amorphous-phase FeSi2, melt-quenched, begun with parallel moments / DFT-PBEsol (remark: a learned potential made the glass) / d_min(Fe–Fe): 2.44 angstrom / smallest distance between iron and silicon atoms: 2.11 angstrom / d_min(Si–Si): 2.25 angstrom